Calculated properties

| Crystal | Case | Theory | Remark | d(F–Si) to the closest Si atom [Å] | Interatomic distance r between F and its 2nd–4th closest Si atoms [Å] |
|---|---|---|---|---|---|
| 3C-silicon carbide | F incorporated on the C sublattice, q = +2, 1 unpaired spin | DFT-PBEsol | from a small supercell, whose images affect the defect strongly | 1.92 | 2.27 |